Calculated properties

According to r2SCAN meta-GGA, tantalum replacing niobium in TiNbWO8 in Amm2, No. 38 (sublattice concentration 1/4) has a density of states within about 0.4 eV of the Fermi level of 0.249 states/eV per atom, a spin polarisation near the Fermi level of -50.55 %, a net spin moment of the cell of 3.992 μB and a largest spin moment on one atom of 0.571 μB.

At the DFT (PBEsol) level, PdCo2NiGe2 in P3m1, No. 156 shows a density of states within about 0.4 eV of the Fermi level of 0.759 states/eV per atom, a spin polarisation near the Fermi level of -11.11 % and a largest spin moment on one atom of 0.292 μB.